Within PBE0-D3(BJ)//ωB97X-D3(BJ), the gas-phase dissociation CH3CHFCH3 → iPr + F (parent molecule: 2-fluoropropane) (remark: not checked against measurements) is found to have a bond dissociation energy (BDE) at 0 K of 4.73 eV.
Within ωB97M-V//ωB97X-D3(BJ), the gas-phase dissociation Ta(NtBu)Br3 → TaBr3 + NtBu (remark: not checked against measurements; a ground state's spin is unsure) is found to have a bond dissociation energy (BDE) at 0 K of 6.26 eV.